rutile (TiO2), under biaxial strain of -3% in the (001) plane by Buckingham (force field) → ΔE vs. the undeformed cell 27.63 meV/atom, mean in-plane stress σ_∥ (positive = tensile) -15.23 GPa
TiCo2Ni (space group P4/mmm), +1.6% biaxial strain in the (100) plane by MACE-MPA-0 (machine-learned potential) → ΔE vs. the undeformed cell 5.760 meV/atom, mean in-plane stress σ_∥ (positive = tensile) 4.670 GPa
zirconium tungsten molybdenum nitride (ZrWMo4N6) (space group P3m1, No. 156), +3% uniaxial deformation along [1-100], cell otherwise fixed by CHGNet 0.3.0 (machine-learned potential) → ΔE vs. the undeformed cell 7.203 meV/atom, σ_uniaxial (tensile > 0) 7.421 GPa
wurtzite GaN (space group P63mc), -1% uniaxial strain along [11-20] by Stillinger-Weber (force field) → ΔE vs. the undeformed cell 1.010 meV/atom, σ_uniaxial (tensile > 0) -2.802 GPa
AgBiI4 (space group Imma), +4.5% shear strain between [100] and [001] by r2SCAN meta-GGA → ΔE vs. the undeformed cell 1.586 meV/atom, shearing stress (τ) 0.280 GPa
sodium indium oxide (NaInO2) (space group R-3m, No. 166), -2% uniaxial deformation along [11-20] by DFT (PBEsol) → ΔE vs. the undeformed cell 3.215 meV/atom, σ_uniaxial (tensile > 0) -3.997 GPa
ordered ZnSe0.5Te0.5 (space group R3m, No. 160), under biaxial strain of +2.4% in the (0001) plane by PET-MAD-S 1.6 (machine-learned potential) → ΔE vs. the undeformed cell 9.982 meV/atom, mean in-plane stress σ_∥ (positive = tensile) 2.479 GPa
ordered Ga0.5Al0.5P (space group R3m, No. 160), under biaxial strain of +3% in the (11-20) plane by GFN1-xTB (tight binding) → ΔE vs. the undeformed cell 16.85 meV/atom, mean in-plane stress σ_∥ (positive = tensile) 3.938 GPa
sphalerite ZnSe, +2% uniaxial deformation along [111] by DFT (PBEsol) → ΔE vs. the undeformed cell 2.596 meV/atom, σ_uniaxial (tensile > 0) 1.962 GPa
CuAu-ordered AlGaAs2 (space group P-4m2), +1% uniaxial strain along [100] by r2SCAN meta-GGA → ΔE vs. the undeformed cell 0.839 meV/atom, σ_uniaxial (tensile > 0) 1.173 GPa
alpha-quartz-type AlPO4, under biaxial strain of +0.8% in the (0001) plane by CHGNet 0.3.0+D3(BJ) (machine-learned potential) → ΔE vs. the undeformed cell 0.230 meV/atom, mean in-plane stress σ_∥ (positive = tensile) 0.353 GPa
NaCl-type HfC, under biaxial strain of -1.5% in the (110) plane by MACE-MPA-0 (machine-learned potential) → ΔE vs. the undeformed cell 11.54 meV/atom, mean in-plane stress σ_∥ (positive = tensile) -10.02 GPa
cubic ZnTe, +1.5% uniaxial deformation along [110] by MACE-MPA-0 (machine-learned potential) → ΔE vs. the undeformed cell 1.141 meV/atom, σ_uniaxial (tensile > 0) 0.810 GPa
magnesium copper titanium oxide (MgCu2TiO4) (space group C2/m, No. 12), under biaxial strain of +2% in the (100) plane by DFT (PBE) → ΔE vs. the undeformed cell 5.384 meV/atom, mean in-plane stress σ_∥ (positive = tensile) 3.853 GPa
InSr2SbN4 (space group C2/m, No. 12), under biaxial strain of +1.5% in the (001) plane by DFT (PBE) → ΔE vs. the undeformed cell 4.027 meV/atom, mean in-plane stress σ_∥ (positive = tensile) 2.901 GPa
Ni3PdGe2Si2 (space group Pm, No. 6), (001) in-plane biaxial strain of -1.5%, no out-of-plane cell relaxation by PET-OMat-S (machine-learned potential) → ΔE vs. the undeformed cell 6.470 meV/atom, mean in-plane stress σ_∥ (positive = tensile) -5.261 GPa
ordered In0.5Ga0.25Al0.25N (space group Cm, No. 8), -1% uniaxial deformation along [100] by GFN1-xTB (tight binding) → ΔE vs. the undeformed cell 0.462 meV/atom, σ_uniaxial (tensile > 0) -1.001 GPa
potassium copper arsenide (KCu4As2) (space group R-3m, No. 166), (0001) in-plane biaxial strain of +3%, no out-of-plane cell relaxation by PET-OMAD-S (machine-learned potential) → ΔE vs. the undeformed cell 18.09 meV/atom, mean in-plane stress σ_∥ (positive = tensile) 5.177 GPa
CdSnSbBi (space group Pmm2, No. 25), under biaxial strain of -3% in the (100) plane by rev-vdW-DF2 (remark: doubtful) → ΔE vs. the undeformed cell 7.413 meV/atom
molybdenum nitride (MoN) (space group P6_3/mmc, No. 194), +1.6% uniaxial deformation along [0001] by MACE-MPA-0 (machine-learned potential) → ΔE vs. the undeformed cell 5.686 meV/atom, σ_uniaxial (tensile > 0) 11.37 GPa
InGaAlN3 (space group Imm2), +2.4% biaxial strain in the (001) plane by PET-OMat-S (machine-learned potential) → ΔE vs. the undeformed cell 9.030 meV/atom, mean in-plane stress σ_∥ (positive = tensile) 4.543 GPa
ordered Hf0.25Zr0.75S0.5Se1.5 (space group Pm, No. 6), +1.5% uniaxial deformation along [010] by SevenNet-0+D3(BJ) (machine-learned potential) → ΔE vs. the undeformed cell 1.344 meV/atom, σ_uniaxial (tensile > 0) 1.201 GPa
Cu3AsS4 (space group Pmn2_1, No. 31), under biaxial strain of -0.5% in the (001) plane by PET-OMat-S (machine-learned potential) → ΔE vs. the undeformed cell 0.440 meV/atom, mean in-plane stress σ_∥ (positive = tensile) -0.752 GPa
mercury zinc telluride (Hg2ZnTe3) (space group Imm2, No. 44), -2.25% uniaxial deformation along [100] by r2SCAN meta-GGA → ΔE vs. the undeformed cell 2.465 meV/atom, σ_uniaxial (tensile > 0) -1.072 GPa
stannite CdCu2GeSe4, under biaxial strain of -1.2% in the (001) plane by DFT (PBEsol) → ΔE vs. the undeformed cell 1.475 meV/atom
Si3Ge2Sn (space group P3m1, No. 156), under biaxial strain of -0.5% in the (0001) plane by DFT-LDA → ΔE vs. the undeformed cell 0.654 meV/atom, mean in-plane stress σ_∥ (positive = tensile) -0.939 GPa
SnGe3HfSiN8 (space group Pm, No. 6), +1.5% uniaxial deformation along [100], cell otherwise fixed by MACE-MPA-0 (machine-learned potential) → ΔE vs. the undeformed cell 1.311 meV/atom, σ_uniaxial (tensile > 0) 2.110 GPa
19H-SiC, under biaxial strain of +1% in the (10-10) plane by Tersoff (force field) → ΔE vs. the undeformed cell 3.554 meV/atom, mean in-plane stress σ_∥ (positive = tensile) 5.544 GPa
cesium gallium telluride (CsGaTe2) (space group C2/c, No. 15), under biaxial strain of -1% in the (010) plane by DFT (PBEsol) → ΔE vs. the undeformed cell 0.850 meV/atom, mean in-plane stress σ_∥ (positive = tensile) -0.300 GPa
calcium zinc nitride (Ca2ZnN2) (space group I4/mmm, No. 139), +1.2% uniaxial deformation along [110] by DFT (PBE) → ΔE vs. the undeformed cell 0.838 meV/atom, σ_uniaxial (tensile > 0) 1.381 GPa
Ti-Mo compound TiMo (space group Cmmm, No. 65), strained +1.12% in shear between [100] and [010] by EAM (force field) (remark: doubtful: it relaxed to a cell whose proportions differ from the given one's by over 8%) → ΔE vs. the undeformed cell 0.603 meV/atom, shearing stress (τ) 1.044 GPa
In7P4As3 (space group Cm, No. 8), (001) in-plane biaxial strain of +2.4%, no out-of-plane cell relaxation by DFT (PBEsol) → ΔE vs. the undeformed cell 12.14 meV/atom, mean in-plane stress σ_∥ (positive = tensile) 3.180 GPa